DFT results

PET-OMAD-S (machine-learned potential) predicts that TaGeSb [P4/nmm, tetragonal] has a single-crystal elastic constant C44 of 91.80 GPa, a Voigt-Reuss-Hill Poisson ratio ν_VRH of 0.252, a polycrystalline P-wave velocity of 4.619 km/s, a shear sound speed (polycrystalline) of 2.661 km/s and a Debye temperature derived from elastic moduli of 331.1 K.
SevenNet-l3i5 (machine-learned potential) predicts that the barium iron tantalum oxide Ba3FeTa2O9 [P-3m1, trigonal] has a single-crystal elastic constant C44 of 29.55 GPa, a Voigt-Reuss-Hill Poisson ratio ν_VRH of 0.360, a polycrystalline P-wave velocity of 4.906 km/s, a shear sound speed (polycrystalline) of 2.296 km/s and a Debye temperature derived from elastic moduli of 317.0 K.
MACE-MPA-0+D3(BJ) (machine-learned potential) gives the barium scandium oxide Ba3Sc4O9 [R-3m, rhombohedral] a single-crystal elastic constant C44 of 45.21 GPa, a Voigt-Reuss-Hill Poisson ratio ν_VRH of 0.273, a polycrystalline P-wave velocity of 6.397 km/s, a shear sound speed (polycrystalline) of 3.574 km/s and a Debye temperature derived from elastic moduli of 485.5 K.
PET-OMAD-S (machine-learned potential) gives the yttrium rhodium germanide YRh4Ge2 [P4_2/mnm, tetragonal] a single-crystal elastic constant C44 of 67.76 GPa and a Voigt-Reuss-Hill Poisson ratio ν_VRH of 0.352.